First-principles data

Formula  Space group  System  Theory  Remark  Result
the reaction Pt(CH3)3(Cp)* → Pt(cyclo[CCHCHCHCH])(CH3)3* + H* on Si-terminated PtSi(011) (axes b < a < c) precovered with 3.8 CH3 per nm²  -  1.58 nm² cell  rev-vdW-DF2  -  C-H distance in the transition state (breaking bond) 1.65 Å; magnitude of the transition state's imaginary frequency (rigid slab) 1171 cm-1; net Bader charge on the adsorbate in the transition state -0.95 e; zero-point correction to the forward barrier -0.24 eV
amorphous In-Ga-Zn oxide (In:Ga:Zn = 3:1:2)  -  O atom (bonded to 3 In and 1 Zn; 3.37 Å from the defect) at an O vacancy holding one H (charge -1; as H on metal; the missing O was bonded to 1 In and 2 Zn; nearest metals Zn at 1.8 Å, In at 1.9 Å, Zn at 1.9 Å, In at 3.1 Å and Ga at 3.5 Å)  r2SCAN  such values missed their lab check; a learned potential made the glass; it may ionize in a larger cell; metals trap two of the electrons, and in HSE06 such forms are almost never as stable as charge +1  quadrupole coupling C_Q of ¹⁷O 1.89 MHz; field-gradient asymmetry η 0.30
Si-O bond-breaking step in wet etching of SiO2 (modeled by the Si(OSiH3)(OH)2-OH cluster) by liquid water  -  model with 3 extra explicit waters, reacting associatively in pure water  LC-ωPBE-D3(BJ)/SMD//B3LYP-D4  this method missed its lab check  Gibbs energy of the reactant complex relative to the separated reactants (25 °C) 11.9 kJ/mol; Gibbs energy of the first transition state relative to the separated reactants (Si-O forms, 25 °C) 58.8 kJ/mol; Gibbs energy of the first intermediate relative to the separated reactants (adduct, 25 °C) 56.6 kJ/mol; Gibbs energy of the second intermediate relative to the separated reactants (adduct, 25 °C) 83.9 kJ/mol; Gibbs energy of the third intermediate relative to the separated reactants (adduct, 25 °C) 54.8 kJ/mol; Gibbs energy of the fourth transition state relative to the separated reactants (Si-O breaks, 25 °C) 60.9 kJ/mol
Mo  Im-3m, cubic  Ru-F complex (substitutional Ru and off-center substitutional F on two Mo sites), cell with 108 lattice sites, actual separation 3.45 Å, nominal site separation 2.73 Å, no bridging host atom, F 5-fold coordinated to Mo  PBEsol on rescaled r2SCAN geometries  the same calculation in r2SCAN missed its lab check on indium's pairs in Cu and Ag; may include binding to the vacancy beside F  binding energy (positive if they attract) 0.381 eV
ordered GeSe0.25S0.75  P-1, triclinic  Li_i, ordered alloy, at the chemical-potential limit that minimizes the defect formation energy, μ_Li = -2.18 eV referenced to the element  r2SCAN+rVV10 with HSE06 band edges + a hydrogenic model with r2SCAN's band mass  a lower state may be missing; not checked against measurements  formation energy with Fermi level at valence band top (charge 0) 2.16 eV
bare Ta(110) substrate  -  ordered monolayer of the amine C8H19N (R-NH2 → RNH2*, R = octyl), packing density 5.21 molecules/nm², 2 per supercell  rev-vdW-DF2  -  number of gauche bonds in the tails 0 per cell; mean number of bonds to the surface 1 per molecule; mean bond length from the molecule's N to the surface's Ta 2.35 Å
zinc-blende InP  F-43m  interstitial Na, charge +1  r2SCAN + T-matrix  not checked against measurements; the defect's scattering is probably a little low; a charged defect's resonance can depend on the cell's size  lowest resonant phonon-scattering frequency (sharp or broad, from the scattering phase shifts) 2.4 THz
[Cu(C6H8N3O2)(H2O)4]+ (solvent: water)  -  octahedral, doublet, ligand bound by 1 amine N and 1 ring N, protonated at ring N; ligand, in any protonation state: L-histidinate  ωB97M-V/SMD//B3LYP-D4 with no outer waters  -  HOMO energy -9.105 eV; LUMO energy (may be a diffuse state) -0.504 eV; continuum solvation energy -446.2 kJ/mol; dipole moment (about the center of mass) 22.74 D
ethylcyclopentadienyl dissociation to cyclo[C(CHCH3)CHCHCHCH] + H (all species adsorbed on Rh(100))  -  -  optB88-vdW//rev-vdW-DF2  not checked against measurements  reaction energy (each species adsorbed separately) -0.40 eV
AlN  -  (Ga_Al + V_N) complex, charge +2, spin 1/2, about Cs symmetry, nucleus: Al with 4 N at 1.87 to 1.92 Å, 6.35 Å from the atom with the most spin, mean of 2 alike  HSE06  rough, as it's sensitive to the k-mesh; the isotropic part lacks core polarization  principal ²⁷Al hyperfine value (smallest in size) 8.09 MHz; principal ²⁷Al hyperfine value (middle in size) 8.27 MHz; principal ²⁷Al hyperfine value (largest in size) 9.55 MHz
monoclinic Ga2O3  -  (Cl_O + Li_Ga) complex, charge +1, spin 1, on the Ga site with 4 O at a mean 1.84 Å and the O site with 3 Ga at a mean 1.91 Å, about Cs symmetry, nucleus: Ga with 6 O at 1.93 to 2.07 Å, 1.99 Å from the atom with the most spin, mean of 2 alike  PBEsol on HSE06 geometries  the isotropic part lacks core polarization  isotropic ⁶⁹Ga hyperfine coupling a -28.8 MHz; axial ⁶⁹Ga hyperfine coupling b (A∥ = a + 2b) -0.25 MHz
the gas-phase oxidative addition RhH(CO)3 + SiHCl3 → RhH2(SiCl3)(CO)3  -  -  transition-state theory with Eckart tunneling on CCSD(T)//ωB97X-D3(BJ)  the same calculation in ωB97M-V missed its lab check on rates; overstated, as the saddle lies below the reactants; may be far slower at low pressure; its basis overbinds saddles with such heavy atoms, so the barrier is probably too low  log10 of the rate constant in cm³ molecule⁻¹ s⁻¹ (100 °C, high-pressure limit) -13.6; log10 of the rate constant in cm³ molecule⁻¹ s⁻¹ (200 °C, high-pressure limit) -14.0; log10 of the rate constant in cm³ molecule⁻¹ s⁻¹ (300 °C, high-pressure limit) -14.3; log10 of the rate constant in cm³ molecule⁻¹ s⁻¹ (400 °C, high-pressure limit) -14.4
SiC  F-43m  B on C's site at the Si core of the Lomer edge dislocation, Burgers vector 1/2⟨110⟩, line along ⟨110⟩, glide plane (001), core structure: 5/7 ring, one defect per 12.3 Å of line  r2SCAN  this method missed its lab check in Si; the crystal between the cell's cores is strongly sheared  binding energy to the dislocation (positive if they attract, Fermi level 0.34 eV above the valence band) 1.95 eV; binding energy to the dislocation (positive if they attract, Fermi level 1.66 eV above the valence band) 1.63 eV
adsorbate-free Co(0001)  -  reaction F* + BF2* → BF3 (ligand's removal by a reducing agent's fragment; following BF3 → BF2* + F*; the grafted B is bonded to two Co of the surface), lateral cell area of 0.84 nm²  transition-state theory on rev-vdW-DF2//r2SCAN+rVV10  not checked against measurements  log10 of the rate constant of crossing the barrier in s⁻¹ (100 °C) 7.3; log10 of the rate constant of crossing the barrier in s⁻¹ (200 °C) 8.5; log10 of the rate constant of crossing the barrier in s⁻¹ (300 °C) 9.2; log10 of the rate constant of crossing the barrier in s⁻¹ (400 °C) 9.7
wurtzite ZnO  P63mc  In on Zn's site next to interstitial H, net spin 1 μB at charge +1 and 0 μB at charge 0, in a metastable form at charge 0  HSE06  one charge is never the lowest (negative U); the pair isn't bound at some charges; such barriers missed their lab check, and real ones can be far lower  classical capture barrier from the configuration-coordinate curves (electron capture at charge +1) 0.06 eV; Marcus capture barrier (electron capture at charge +1) 0.07 eV; classical capture barrier from the configuration-coordinate curves (hole capture at charge 0) 0.89 eV; Marcus capture barrier (hole capture at charge 0) 1.29 eV
C on O's site near the interface of amorphous SiO2 on amorphous InGaZnO4  -  1.7 Å into the amorphous InGaZnO4 from interface 1  r2SCAN  one site in one model; one charge is only metastable; the glass itself may hold the carrier; includes a wider rearrangement of the stack; an unsure charge correction; the same calculation in HSE06 missed its lab check  transition level above valence band of amorphous InGaZnO4 (+4/+2) 1.94 eV
fluorinated (110) face of rutile-phase SnO2 carrying 9.3 fluorine atoms per square nanometer  -  ligand transfer F* + AlCl(CH3)2 → Cl* + AlF(CH3)2, which hands Cl to a top Sn atom (originally bonded to 5 O and 1 F), A = 1.29 nm² per surface cell  r2SCAN+rVV10  a structure isn't fully relaxed; its electronic state is in doubt; other bonds change too; sensitive to the slab's thickness; the path was followed in a higher electronic state; the saddle covers only part of the step  zero-point correction to the activation barrier (from the start of the path) 0.03 eV
metathesis reaction AlF3 + SiCl(CH3)3 → AlClF2 + SiF(CH3)3 in the gas phase  -  -  r2SCAN-D4//ωB97X-D3(BJ)  not checked against measurements; the saddle lies below the separated products  activation enthalpy at 298 K (from separated reactants, singlet path) -29.5 kJ/mol
hydroxylated α-Al2O3(0001) surface with 15.3 bridging OH groups per nm²  -  C atom (in a molecule with no bond to the surface; bonded to H, 2 C and Ru; C-C 1.41 to 1.42 Å, C-Ru 2.21 Å; one of 6 alike) of intact adsorbed (benzene)(1,3-cyclohexadiene)ruthenium, 0.73 nm⁻² coverage  r2SCAN ΔSCF on r2SCAN+rVV10 geometries  its lab check passed, but had no case like this  core-level C 1s binding energy (from the vacuum level of the adsorbate-free surface, calibrated to one measured line) 289.42 eV
germanium (100)-(2×1) with a single bromine on each dimer atom  -  etch step (*Ge)2GeBr2 + Br(g) → (*Ge)GeBr3 + *Ge• (Br• breaking the Ge-Ge back bond; once the site has reacted with 1 Br2), A = 1.28 nm² per surface cell  HSE06-D3(BJ)//r2SCAN+rVV10 with a ωB97M-V cluster correction  not checked against measurements; includes the strain of a crowded layer; one ligand starts as a bridge to another atom; without the halogen atom's spin-orbit coupling  adsorption energy before reaction (negative if bound) -0.38 eV
low-cristobalite SiO2(101) covered with OCH3 at an areal density of 4.9 nm⁻²  -  surface O atom (bonded to H and Si; donating an H bond to N; 0.8 Å below the adsorbate-free surface's top heavy atom) beside reacted aniline (split into C7H9N (with CH3 from the slab, with no bond to the surface) and H (on O)), 0.61 nm⁻² coverage  r2SCAN ΔSCF on r2SCAN+rVV10 geometries  its lab check passed, but had no case like this; other products may be lower  core-level O 1s binding energy (from the vacuum level of the adsorbate-free surface, calibrated to one measured line) 536.31 eV; core-level O 1s binding-energy shift (relative to the substrate's own line) -0.54 eV; initial-state part of the O 1s shift (relative to the substrate's own line) -0.67 eV; final-state (screening) part of the O 1s shift (relative to the substrate's own line) 0.13 eV
6-coordinate surface site on α-AlF3(01-12)  -  ligand transfer F* + SnCl4 → Cl* + SnFCl3, which hands Cl to a top Al atom (originally bonded to 6 F), A = 1.92 nm² per surface cell  ωB97M-V//r2SCAN+rVV10  r2SCAN+rVV10 missed its lab check on barriers; a higher saddle may lie on the way; a lower path may exist; the saddle may be that of another motion  activation barrier (from the adsorbed state) 1.21 eV; transition-state energy (relative to the separated reactants) -0.16 eV; reverse barrier (from the adsorbed products) 1.16 eV; overall barrier (largest rise from any state to a later one, desorption included) 2.04 eV
vapor-phase conversion of MoI4 to Mo(CH3CH(CH3)O)I3 by protonolysis with CH3CH(CH3)OH (byproduct HI)  -  -  ωB97X-D3(BJ)  -  activation entropy at 298 K and 1 bar (from separated reactants, triplet path) -170.3 J/(mol K); zero-point contribution to the activation enthalpy (from separated reactants, triplet path) -12.9 kJ/mol
amorphous oxide of In and Ga in the atomic ratio 1:1  -  O atom (bonded to 4 In; 2.79 Å from the defect) at interstitial H (charge +1; as a hydroxyl; nearest metals Ga at 2.4 Å, Ga at 2.7 Å, In at 2.8 Å, In at 2.8 Å and In at 2.8 Å)  r2SCAN  not checked against measurements; a learned potential made the glass; without the cell's charged background, about 0.2 eV higher per unit of positive charge; with the core hole its sign may differ  initial-state O 1s binding-energy shift (relative to its element's mean in the defect-free film) 0.44 eV; initial-state O 1s binding-energy shift (relative to the same atom without the defect) 0.28 eV
Si2CN4  Aea2  Zr on Si's site, with the pure elements as reservoirs  r2SCAN with HSE06 band edges  not converged with the cell's size; not checked against measurements  formation energy with Fermi level in mid gap 0.02 eV; most stable charge with Fermi level in mid gap 0.00 e
amorphous oxide of In and Zn in the atomic ratio 1:2  -  Zn atom (bonded to 4 O; 2.46 Å from the defect) at interstitial H (charge +1; as a hydroxyl; nearest metals Zn at 2.5 Å, Zn at 2.5 Å, Zn at 2.7 Å, Zn at 2.7 Å and In at 2.8 Å)  LAK on r2SCAN geometries  such values missed their lab check; a learned potential made the glass  quadrupole coupling C_Q of ⁶⁷Zn 17.3 MHz
gaseous CClBr2I  -  name: dibromochloroiodomethane  binary-encounter-Bethe (BEB) theory on G0W0 levels//ωB97X-D3(BJ)  not checked against measurements  electron energy at the peak of the ionization cross section 62 eV
a-In–Ga–Zn–O with cation ratio In:Ga:Zn = 10:1:1  -  O atom (bonded to 2 In and 1 Zn; 3.08 Å from the defect) at an O vacancy holding two H (charge 0; as two H on metals; the missing O was bonded to 2 In and 1 Ga; nearest metals In at 1.8 Å, In at 2.1 Å, Ga at 2.9 Å, In at 3.2 Å and In at 3.5 Å)  r2SCAN  not checked against measurements; a learned potential made the glass; with the core hole its sign may differ  initial-state O 1s binding-energy shift (relative to its element's mean in the defect-free film) -0.25 eV; initial-state O 1s binding-energy shift (relative to the same atom without the defect) 0.00 eV
reaction Si2H6* → 2 SiH3* on Ir(111) precovered with 1.9 hfac per nm²  -  1.61 nm² cell, hfac: hexafluoroacetylacetonate  rev-vdW-DF2  not checked against measurements; an adsorbed state may be short-lived; only a state on top of the layer, and a chemisorbed one may have been missed; it may split as it lands; a bond is so stretched that an adsorbate may be little more than its pieces  reaction energy (each species adsorbed separately) -2.95 eV
amorphous oxide of In and Zn in the atomic ratio 2:1  -  In atom (bonded to 5 O; 3.76 Å from the defect) at interstitial H (charge -1; as H on metal; nearest metals In at 1.8 Å, In at 1.8 Å, In at 3.2 Å, In at 3.5 Å and In at 3.6 Å)  r2SCAN  such values missed their lab check, which had only other elements; a learned potential made the glass; usually not the lowest form at this charge; includes a lasting rearrangement of the glass  quadrupole coupling C_Q of ¹¹⁵In -118 MHz; field-gradient asymmetry η 0.47
amorphous oxide of In and Ga in the atomic ratio 3:1  -  In atom (bonded to 6 O; 3.80 Å from the defect) at an O vacancy with one H 2.3 Å away (charge -1; as H on metal; the missing O was bonded to 3 In; the metals nearest to the vacant site are In at 1.3 Å, In at 2.0 Å, In at 2.5 Å, In at 3.7 Å and In at 3.8 Å)  LAK on r2SCAN geometries  such values missed their lab check, which had only other elements; a learned potential made the glass; the structure isn't a minimum in HSE06; it may ionize in a larger cell; metals trap two of the electrons, and in HSE06 such forms are almost never as stable as charge +1  quadrupole coupling C_Q of ¹¹⁵In 158 MHz
bare zinc-blende ZnS(110)  -  etch step *SH + *SH → *S + H2S(g) (H2S forming from SH and a neighbouring SH; once the site has reacted with 2 HCl), 1.22 nm² cell  RPBE//r2SCAN+rVV10  not checked against measurements; other bonds change too; the initial surface may have a lower form  reaction energy (to the adsorbed products, before desorption) 0.64 eV